At the r²SCAN+rVV10 level, Ga2RbCsBr8 (R-3) shows a basal-plane hole effective mass of 7.5 m_0 and an effective hole mass along the crystallographic c axis of 6.8 m_0.
According to r²SCAN+rVV10, CeAg2NaCl8 (P2/m) has an effective hole mass parallel to b of 1.5 m_0.
According to r²SCAN+rVV10, Bi4GeS7 (Cm) has an effective hole mass parallel to b of 0.77 m_0, a hole effective mass along the a axis of 0.87 m_0 and an effective hole mass along the ab-plane normal of 1.3 m_0.
According to r²SCAN, hexagonal Pm2O3 has a basal-plane hole effective mass of 2.4 m_0 and an effective hole mass along the crystallographic c axis of 1.1 m_0.
According to r²SCAN+rVV10, Cs2CuMnS4 (Fddd) has a hole effective mass along the a axis of 0.35 m_0 and an effective hole mass along the crystallographic c axis of 4.0 m_0.
At the r²SCAN level, AlAgNa2P2 (Ibam) shows an effective hole mass along the crystallographic c axis of 0.22 m_0, a hole effective mass along the a axis of 0.47 m_0 and an effective hole mass parallel to b of 3.2 m_0.
At the r²SCAN+rVV10 level, BaNa4Si2Se6 (C2) shows a hole effective mass at 8° from the normal to the ab plane of 1.2 m_0, an effective hole mass parallel to b of 2.3 m_0 and an effective hole mass along a direction 8° from the a axis of 6.0 m_0.
According to r²SCAN+rVV10, SnZnSbP (I212121) has an effective hole mass parallel to b of 0.15 m_0, a hole effective mass along the a axis of 0.22 m_0 and an effective hole mass along the crystallographic c axis of 0.39 m_0.
At the r²SCAN level, La2MoN4 (P21/c) shows a hole effective mass at 27° from the a* axis of 1.0 m_0, an effective hole mass parallel to b of 1.4 m_0 and an effective hole mass 6° away from the [10−1] direction of 9.6 m_0.
At the r²SCAN+U level, MgNi3P4O14 (P21/c) shows a hole mass 4° off the c-axis of 9.4 m_0, a hole effective mass at 4° from the a* axis of 20 m_0 and an effective hole mass parallel to b of 21 m_0.
At the r²SCAN level, PdAg2F6 (P-31m) shows a basal-plane hole effective mass of 5.6 m_0 and an effective hole mass along the crystallographic c axis of 3.2 m_0.
According to r²SCAN+rVV10, BaC2O4·2H2O (P21/c) has an effective hole mass along a direction 18° from the a axis of 5.0 m_0, a hole effective mass at 18° from the normal to the ab plane of 17 m_0 and an effective hole mass parallel to b of 30 m_0.
At the r²SCAN+U level, CoNd2BaO5 (Immm) shows a hole effective mass along the a axis of 2.2 m_0, an effective hole mass along the crystallographic c axis of 12 m_0 and an effective hole mass parallel to b of 34 m_0.
At the r²SCAN level, NaGe3P3 (Pmc21) shows an effective hole mass along the crystallographic c axis of 0.57 m_0, an effective hole mass parallel to b of 1.2 m_0 and a hole effective mass along the a axis of 1.7 m_0.
According to r²SCAN, SnMnCu2SeS3 (Cm) has a hole mass 9° off the c-axis of 1.0 m_0, an effective hole mass parallel to b of 1.1 m_0 and a hole effective mass at 9° from the a* axis of 2.0 m_0.
At the r²SCAN+rVV10 level, LiHgBr3 (Cmc21) shows an effective hole mass along the crystallographic c axis of 1.5 m_0, a hole effective mass along the a axis of 1.9 m_0 and an effective hole mass parallel to b of 2.5 m_0.